Computed values

When the vacancy-indium pair (V_O–In_Hf) in monoclinic HfO2 [P21/c, #14] (charge +2, spin 1/2, on the O site with 3 Hf at a mean 2.08 Å, about C1 symmetry, nucleus: Hf with 7 O at 2.04 to 2.27 Å, 2.27 Å from the atom with the most spin) is calculated with DD-PBE0 on HSE06 geometries (remark: the isotropic part lacks core polarization), the A_iso(¹⁷⁷Hf) is -16.9 MHz and the ¹⁷⁷Hf anisotropic hyperfine parameter b (A∥ = a + 2b) is -0.71 MHz.